Computed values

With HSE06, we obtain for a B-on-Si substitution (BSi) in low quartz (silicon dioxide) (charge 0, spin 1/2, about C1 symmetry, nucleus: O with 1 Si at 1.66 Å, with the most spin) a net p spin on the atom (in its PAW sphere) of 0.720 electrons.
With HSE06, we obtain for interstitial Au (Au_i) in monoclinic hafnium dioxide (charge 0, spin 1/2, about C1 symmetry, nucleus: O with 3 Hf at 2.12 to 2.23 Å and 1 Au at 2.26 Å, 2.26 Å from the atom with the most spin) (remark: this charge is never the stable one) a net p spin on the atom (in its PAW sphere) of 0.160 electrons.